DFT results

Task: estimate the HSE06 result for Mg5Lu (P4/mmm).
Answer: calculated VBM–CBM gap 0.00 eV

Q: What does r2SCAN give for AlIn2N2As (P3m1) (-2% biaxial strain in the (0001) plane)?
A: The mean in-plane normal stress in the tension-positive convention is -3.939 GPa.

Q: What does vdW-DF-cx give for CBr3F (Pnma) (at 6 GPa)?
A: The calculated VBM–CBM gap is 3.18 eV.

Q: What does rSCAN give for Ag2CuSn (Fm-3m) (at 4 GPa)?
A: The atomic volume is 16.8 A^3/atom.

Task: estimate the r2SCAN result for Ga2AlP3 (Cm) (at 4 GPa).
Answer: atomic volume 19.5 A^3/atom

Q: What does HSE06+D3 give for LiH3O2 (C2/m) (-0.75% biaxial strain in the (001) plane)?
A: The d_max from O to its first coordination shell is 1.003 Å and the out-of-plane strain normal to (001) is 0.842 %.

Q: What does r2SCAN give for Sn2IrFeLa (I-4m2) (remark: not the ground state)?
A: The atomic volume is 22.4 A^3/atom.

Q: What does r2SCAN give for V6MnCo (Cmmm)?
A: The length of lattice vector a is 5.806 Å, the b-axis lattice constant is 17.41 Å, the unit-cell parameter c is 5.806 Å, the volumetric mass density is 7.120 g/cm^3, the average nearest-neighbour interatomic distance is 2.504 Å and the shortest V nearest-neighbour distance is 2.493 Å.